Computed values

According to DFT-r2SCAN, a dilute Mn solute in MnNb35N18 (Cm) has an enthalpy of solution of the dopant of 0.88 eV, a dopant solution energy at the solubility limit of 0.88 eV, a change in supercell volume induced by a single dopant atom of -2.3 Å3 and a binding energy of the impurity-vacancy pair of 0.45 eV.
According to DFT-r2SCAN, dilute-limit Rh incorporation in RhV15B16 (Pmm2) has an enthalpy of solution of the dopant of 0.73 eV, a dopant solution energy at the solubility limit of 0.97 eV, a change in supercell volume induced by a single dopant atom of 1.7 Å3 and a binding energy of the impurity-vacancy pair of 0.99 eV.
According to DFT-r2SCAN, a dilute Tc solute in Nb15TcC16 (Im-3m) has an enthalpy of solution of the dopant of 1.01 eV, a dopant solution energy at the solubility limit of 1.14 eV, a change in supercell volume induced by a single dopant atom of -2.1 Å3 and a binding energy of the impurity-vacancy pair of 0.34 eV.
According to DFT-r2SCAN, a dilute Sc solute in ScCu24Al7 (Pm-3m) has an enthalpy of solution of the dopant of -0.05 eV, a dopant solution energy at the solubility limit of 1.03 eV, a change in supercell volume induced by a single dopant atom of 7.5 Å3 and a binding energy of the impurity-vacancy pair of 0.25 eV.
At the DFT-r2SCAN level, dilute-limit Ge incorporation in Mo8GeSi15 (P4mm) shows an enthalpy of solution of the dopant of 0.15 eV, a dopant solution energy at the solubility limit of 0.23 eV and a change in supercell volume induced by a single dopant atom of 2.5 Å3.
At the DFT-r2SCAN level, dilute-limit Te incorporation in Ni16Ge15Te (Pm) shows an enthalpy of solution of the dopant of 0.90 eV, a dopant solution energy at the solubility limit of 1.08 eV, a change in supercell volume induced by a single dopant atom of 9.6 Å3 and a binding energy of the impurity-vacancy pair of 0.69 eV.
According to DFT-r2SCAN, dilute-limit Sb incorporation in Mo26Sb (R-3m) has an enthalpy of solution of the dopant of 0.59 eV, a dopant solution energy at the solubility limit of 0.59 eV, a change in supercell volume induced by a single dopant atom of 5.1 Å3 and a binding energy of the impurity-vacancy pair of 1.61 eV.